Compound  Case  Theory  Remark  Thermochemical threshold at 0 K [eV]
gas-phase negative ion formation via e⁻ + NbF5(PH3) → NbF4(PH3) + F⁻  -  B2GP-PLYP-D3(BJ)//ωB97X-D3(BJ)  not checked against measurements  1.99
the gas-phase dissociative ionization e⁻ + AsCl2(NCO) → AsCl(NCO) + Cl⁺ + 2 e⁻  -  B2GP-PLYP-D3(BJ)//ωB97X-D3(BJ)  not checked against measurements  16.02
the gas-phase ion-pair formation e⁻ + C2HF3 → CF2=CH⁺ + F⁻ + e⁻  parent molecule: trifluoroethylene  CCSD(T)//ωB97X-D3(BJ)  not checked against measurements; a ground state's spin is unsure  12.08
gas-phase EI fragmentation Ta(GeH3)Cl4 + e⁻ → [Ta(GeH3)Cl3]⁺ + Cl + 2e⁻  -  B2GP-PLYP-D3(BJ)//ωB97X-D3(BJ)  not checked against measurements  10.96
the gas-phase dissociative electron attachment e⁻ + FeCl(CO) → Fe(CO)⁻ + Cl  -  PBE0-D3(BJ)//ωB97X-D3(BJ)  not checked against measurements  3.98
gas-phase ion-pair formation e⁻ + TiCpBr2 → TiCpBr⁺ + Br⁻ + e⁻  -  r2SCAN-D4//ωB97X-D3(BJ)  not checked against measurements  7.35
the gas-phase dissociative ionization e⁻ + BMe2Br → BMe2 + Br⁺ + 2 e⁻  -  B2GP-PLYP-D3(BJ)//ωB97X-D3(BJ)  not checked against measurements  16.17
gas-phase dissociative ionization e⁻ + MnMe(CO)3 → Mn(CO)3⁺ + CH3 + 2 e⁻  -  ωB97M-V//ωB97X-D3(BJ)  not checked against measurements; a ground state's spin is unsure  8.37
gas-phase dissociative ionization e⁻ + HfMeCl2 → HfCl2⁺ + CH3 + 2 e⁻  -  ωB97M-V//ωB97X-D3(BJ)  not checked against measurements  10.70
the gas-phase ion-pair formation e⁻ + AuMe3 → AuMe2⁻ + CH3⁺ + e⁻  -  PBE0-D3(BJ)//ωB97X-D3(BJ)  not checked against measurements  9.12
gas-phase dissociative electron attachment e⁻ + AlH2Ph → AlHPh⁻ + H  -  r2SCAN-D4//ωB97X-D3(BJ)  not checked against measurements  2.41
the gas-phase dissociative electron attachment e⁻ + HfCl3(OiPr) → HfCl3 + OiPr⁻  -  B2GP-PLYP-D3(BJ)//ωB97X-D3(BJ)  not checked against measurements  3.84
the gas-phase dissociative ionization e⁻ + InHFCl → InHF + Cl⁺ + 2 e⁻  -  ωB97M-V//ωB97X-D3(BJ)  not checked against measurements  16.92
gas-phase ion-pair formation e⁻ + MnMe(CO)2 → MnMe(CO)⁻ + CO⁺ + e⁻  -  B2GP-PLYP-D3(BJ)//ωB97X-D3(BJ)  not checked against measurements; spin-contaminated  14.03
the gas-phase dissociative electron attachment e⁻ + Mo(MeCp)(CO)2 → Mo(CO)2 + MeCp⁻  -  r2SCAN-D4//ωB97X-D3(BJ)  not checked against measurements; a ground state's spin is unsure  2.66
gas-phase negative ion formation via e⁻ + RuI2(CO)2 → RuI(CO)2 + I⁻  -  B2GP-PLYP-D3(BJ)//ωB97X-D3(BJ)  not checked against measurements  -0.65